Calculated properties

rev-vdW-DF2 run on BHBr2* → BHBr* + Br* on Mo(111) (remark: a reactant or product has no intact minimum; further bonds break past the saddle) finished: r(Br···B) of the scissile bond in the transition structure = 2.45 Å, magnitude of the imaginary frequency at the transition state in the rigid-slab approximation = 187 cm^-1, transition-state net Bader charge of the adsorbate = -1.00 e, ZPVE correction to the forward barrier height = -0.02 eV